r2SCAN run on UHf4N5 in R-3m (remark: the magnetic order is undecided) finished: largest local moment = 1.60 μB, magnetic polarization J = 0.00 T, magnitude of the spin polarization at the Fermi level = 0.00 %, energy of the lowest non-ferromagnetic order relative to the ferromagnetic state = -4 meV per magnetic atom
r2SCAN run on Co2AlSi in Fm-3m, cubic finished: largest local moment = 0.74 μB, magnetic polarization J = 0.33 T, magnitude of the spin polarization at the Fermi level = 56 %, energy of the lowest non-ferromagnetic order relative to the ferromagnetic state = 59 meV per magnetic atom
r2SCAN+U run on Ca3Fe2Re2O12 in P1, triclinic finished: largest local moment = 3.52 μB, magnetic polarization J = 0.00 T, energy of the lowest non-ferromagnetic order relative to the ferromagnetic state = -6 meV per magnetic atom
r2SCAN run on ErMnNi4 in F-43m, cubic (remark: 4f moments left out) finished: largest local moment = 4.11 μB, magnetic polarization J = 0.80 T, magnitude of the spin polarization at the Fermi level = 73 %, energy of the lowest non-ferromagnetic order relative to the ferromagnetic state = 28 meV per magnetic atom
r2SCAN+U run on BaMnV2O8 in C2/m, monoclinic (remark: the magnetic order is undecided) finished: largest local moment = 2.55 μB, magnetic polarization J = 0.20 T, energy of the lowest non-ferromagnetic order relative to the ferromagnetic state = 0.0 meV per magnetic atom
r2SCAN run on KEuIrH6 in F-43m, cubic finished: largest local moment = 6.83 μB, magnetic polarization J = 0.72 T, energy of the lowest non-ferromagnetic order relative to the ferromagnetic state = 2 meV per magnetic atom
r2SCAN run on Sr2MgIrO6 in I4/m, tetragonal finished: largest local moment = 1.13 μB, magnetic polarization J = 0.00 T, energy of the lowest non-ferromagnetic order relative to the ferromagnetic state = -83 meV per magnetic atom
r2SCAN+rVV10 run on CrAsSe3 in C2/m finished: largest local moment = 2.88 μB, magnetic polarization J = 0.30 T, energy of the lowest non-ferromagnetic order relative to the ferromagnetic state = 4 meV per magnetic atom